Calculated properties

compound; space group; system; theory; remark; result; measured
beta-Co2P2O7; -; (110) surface plane, slab thickness = 10.0 Å; DFT (r2SCAN); -; surface energy σ 0.5 J m-2; -
Sc2Mn2FeCo3C2; Fmmm; -; DFT (r2SCAN); doubtful; enthalpy of formation -0.1 eV per atom; -
Y2IrSi2; C2/m; -; v2-sregTM; -; DOS near E_F (about ±0.4 eV) 0.591 states/eV per atom; -
MgMnSe2; P-4m2; -; CAM-B3LYP; -; computed E_gap 5.3 eV; -
CsRh2As2; I4/mmm; (101) surface plane, slab thickness = 7.7 Å; DFT (r2SCAN); -; "nearest-neighbor distance averaged over all atoms 2.646 angstrom; separation of the film's two opposite outermost atomic planes 6.664 angstrom; minimum interatomic distance 2.331 angstrom"; -
InAl3As4; I212121; neutral V_As center (next to 3 Al and 1 In), supercell size: 32 atoms; hybrid DFT (HSE06); doubtful; "cell spin magnetic moment 0.000 μ_B; largest atomic spin magnetic moment 0.000 μ_B"; -
15R-ZnS; -; As_S center (site 1 of 5), 1-in-15 replacement; DFT (r2SCAN); -; "computed largest spacing between adjacent energy levels near the Fermi level 2.260 eV; computed HOMO-LUMO energy gap ΔE_HL 0.000 eV"; undoped ZnS (β, F-43m): band gap = 3.6 eV (0 K)
CaRh2Al2; P4/nmm; (100) surface, 8.5 Å film; DFT (r2SCAN); -; E_vac − E_F 4.0 eV; -
CdHgZnS3; P21; -; Stillinger-Weber (force field); -; "arithmetic mean of the Voigt and Reuss shear moduli 28.07 GPa; Young's modulus (Voigt–Reuss–Hill average) 73.99 GPa; Poisson's ratio (Hill) 0.318; v_L (polycrystal) 4.305 km/s; transverse sound velocity v_t of the polycrystalline aggregate 2.223 km/s; Debye temperature from elastic wave velocities 260.1 K"; -
Ti2CAs; P63/mmc; Al_As center, 12.5% Al doping; DFT (PBEsol); -; DOS near E_F (about ±0.4 eV) 0.501 states/eV per atom; -
Ba4RhO6; I4/mmm; neutral V_O center (next to 6 Ba), 33-atom supercell, referenced to the pure elements; MACE-MPA-0 (machine-learned potential); -; ΔE_f 3.9 eV; -
Pd2TeSe6; P-31m; (11-20) surface, 6.7 Å film; HSE12s; -; electron affinity (EA) 4.7 eV; -
W2PdPt5; C222; -; DFT (r2SCAN); -; "density 19.82 g cm⁻³; nearest-neighbor distance averaged over all atoms 2.743 angstrom; length of lattice vector a 5.491 angstrom; b lattice parameter 8.052 angstrom; c-axis lattice parameter 5.495 angstrom; Pd–neighbour distance averaged over the 12 closest atoms 2.779 angstrom"; -
Mo2S2SeTe; P-6m2; neutral V_Se center, supercell size: 36 atoms; r²SCAN+D3(BJ); -; "average outward movement of the atoms coordinating the defect site -0.011 angstrom; largest host-atom relaxation distance 0.067 angstrom"; -
HfTiW2O8; Cm; -; DFT (r2SCAN); -; cell volume per atom 13 Å³ per atom; -
FeNb2O6; C2/m; (010) surface, 3.7 Å film; PBEsol+DMFT; -; "max. long-lived d moment (PM state) 3.851 μ_B; largest instantaneous d-shell magnetic moment 3.874 μ_B"; -
Zr3Fe2Ir; P4/mmm; -; hybrid DFT (HSE06); -; magnetization M 0.4 Bohr magnetons per atom; -
SrAu4As2; P42/mnm; neutral Au-on-As antisite, 28-atom cell, from the pure elements; PET-OMat-S (machine-learned potential); -; ΔE_f -0.1 eV; -
AuCu4; Immm; (010) surface plane, slab thickness = 3.5 Å; r²SCAN+D4; -; surface energy σ 1.8 J m-2; Cu0.8Au0.2 (alloy): mean surface energy = 1.16 J/m² (1123 K)
InGaAlAs3; P3m1; (11-20) surface plane, slab thickness = 8.2 Å; PBEsol+D3(BJ); -; VBM depth below vacuum 5.0 eV; -
V4Pd; Fmmm; (010) surface plane, slab thickness = 8.5 Å; vdW-DF; -; DOS near E_F (about ±0.2 eV) 1.168 states/eV per atom; -
Hf3Rh2CuGaAl2; Amm2; -; DFT-LDA; -; DOS near E_F (about ±0.2 eV) 0.272 states/eV per atom; -
Y5AgIn4; P4/mmm; -; DFT (r2SCAN); -; DOS near E_F (about ±0.4 eV) 0.625 states/eV per atom; -
Zr6C5; C2/m; -; hybrid DFT (HSE06); -; DOS near E_F (about ±0.4 eV) 0.211 states/eV per atom; -